| Crystal | Space group | Case | Theory | Remark | Peak photon energy emitted if electron capture by the 0 charge state is radiative [eV] |
|---|---|---|---|---|---|
| orthorhombic HZO (HfZrO₄) | Cmmm, No. 65 | substitutional Cr on the Hf site | r2SCAN with HSE06 band edges | such peaks were too low in GaN; this method missed its lab check on levels | 2.71 |